{"formula": "diboron trioxide (B2O3)", "sg": "I-43d", "xc": "r2SCAN", "density [g/cm³]": 1.22, "energy above competing phases [meV/atom]": 54, "cohesive energy [eV/atom]": 6.67, "measured": "B2O3 (amorphous): density = 1.84 g/cm³ (commercial glass, from specific gravity); B2O3 (phase not stated): cohesive energy = 3145.7 kJ/mol (298 K, standard enthalpy of atomisation)"}
{"formula": "Be2 Co1 Ni1", "sg": "Fm-3m", "case": "compare: elements", "xc": "PBEsol", "volume in PBEsol [Å³ per atom]": 8.48, "formation energy in PBEsol [eV per atom]": -0.435}
{"formula": "ZnSc3GaAl2O10", "sg": "C2/c", "xc": "r2SCAN", "bulk modulus [GPa]": 174}
{"formula": "Ca1 Mo2 O7", "sg": "P21", "case": "(100) facet", "xc": "r2SCAN", "surface energy [J/m2]": 0.15}
{"formula": "Al2 Hf1 O5", "sg": "Pbam", "xc": "r2SCAN", "net moment [μB/atom]": 0.00}
{"formula": "silicon ditelluride (SiTe2)", "sg": "R3", "xc": "r2SCAN", "electronic permittivity by r2SCAN": 7.46}
{"formula": "Mo1 S2 Ta1 Te2", "sg": "P-3m1", "xc": "optB86b-vdW", "energy of formation [eV/atom]": -0.67}
{"formula": "Mn1 Mo1 P1", "sg": "P-62m", "xc": "r2SCAN", "largest atomic moment [μB]": 2.53, "magnetisation [T]": 0.00, "size of the spin polarisation at Fermi level [%]": 0.00, "lead of parallel spins over the best other order [meV per magnetic atom]": -112}
{"formula": "C3 Hf2 Ta1", "sg": "Immm", "case": "(001) facet", "xc": "r2SCAN", "work function [eV]": 3.48}
{"formula": "Ba1 C3 Sr1", "sg": "P21/m", "xc": "r2SCAN", "energy of formation [eV/atom]": -0.13}
{"formula": "As1 Ge3 Ni1 Pd3", "sg": "Pm", "xc": "r2SCAN", "density [g/cm³]": 8.88, "energy above competing phases [meV/atom]": 57, "cohesive energy [eV/atom]": 4.27, "states at Fermi level [per eV per atom]": 0.32}
{"formula": "weberite cadmium pyroantimonate", "xc": "r2SCAN+rVV10", "bulk modulus [GPa]": 177}
{"formula": "Nb7 Ni1 S16", "sg": "P2/m", "xc": "r2SCAN+rVV10", "volume [Å³/atom]": 19.1}
{"formula": "Al1 In1 O3", "sg": "Pna21", "xc": "derived from a search for surface states (r2SCAN)", "remark": "may differ on a face or cut of like energy; a learned potential puts a cut that couldn't be used 0.26 J/m² lower", "share of the crystal's semilocal gap that the face keeps [%]": 61}
{"formula": "Ag5CuB10O18", "sg": "P21", "xc": "r2SCAN", "shear modulus [GPa]": 54, "Young's modulus [GPa]": 135}
{"formula": "Cu4Al", "sg": "I4/m", "xc": "r2SCAN", "energy of formation [eV/atom]": -0.16}